{"compound": "MnO₂ (manganese dioxide)", "space_group": "No. 102", "system": "biaxially strained by +3% in the (001) plane, cell otherwise fixed", "method": "DFT (PBE)", "magnetization M [μB per atom]": 0.00}
{"compound": "PbVO₃", "space_group": "No. 99", "system": "AFM, alternating (100) planes", "method": "hybrid DFT (HSE06)", "magnetization M [μB per atom]": 0.00}
{"compound": "Ba2ZrPbO6", "space_group": "Fm-3m", "system": "+1.5% biaxial strain in the (111) plane", "method": "PET-OMat-S (machine-learned potential)", "E_strained − E_unstrained [meV atom⁻¹]": 5.047, "mean biaxial stress (tension positive) [GPa]": 3.385}
{"compound": "ordered Na₀.₅Li₀.₅FeP", "space_group": "No. 99", "method": "MACE-MPA-0 (machine-learned potential)", "remark": "without LO-TO splitting", "highest phonon wavenumber at q = 0 (without LO–TO splitting) [cm-1]": 356}